According to r2SCAN+rVV10 shifted to the HSE06 gap, Ge$_2$SiF$_8$ in C2/m, #12 has a n$_∞$ of 1.55, an electronic contribution to the dielectric constant of 2.40, a RI at 589 nm of 1.57, a birefringence Δn at long wavelengths of 0.042, a birefringence at 589 nm of 0.046 and a V-number of 44. According to r2SCAN with spin–orbit coupling, Sr$_2$BaAs$_2$ in P-3m1, #164 has a valence-band spin splitting of 0.00 meV, a VB spin-splitting coefficient α of 0.00 eV Å, a spin splitting Δ$_{CB}$ of 0.00 meV and a linear spin-splitting coefficient of the conduction band of 0.00 eV Å. According to r²SCAN, NbHfGe in Pnma, #62 has an average interband ε₂ between 800 and 2500 nm of 37. According to r²SCAN, TiCrPtO$_6$ in P4$_2$nm, #102 has a main component V$_{zz}$ of the EFG tensor at Cr of -6.79 ×10²¹ V/m², a η$_Q$(Cr) of 0.41, an unsigned quadrupole coupling constant (QCC) of Cr of 24.6 MHz, a highest-frequency Cr NQR line of 12.6 MHz, a main component V$_{zz}$ of the EFG tensor at Ti of 2.02 ×10²¹ V/m² and a η$_Q$(Ti) of 0.22. At the r2SCAN+rVV10 level, Y$_6$Si$_2$SbTe$_3$ in C2/m, #12 shows a DOS at the Fermi level (SOC included) of 0.20 per eV per atom. According to r²SCAN, InYSr in Pnma, #62 has a theoretical minimum direct energy gap of 0.08 eV. At the r²SCAN level, UB$_2$C in Pmma, #51 shows a net magnetic moment μ of 0.0 μB per atom. According to r²SCAN, Ga$_6$Sc in P4/nbm, #125 has a real part of the dielectric function at 633 nm of -3.9 and an ε$_2$ at 633 nm of 38.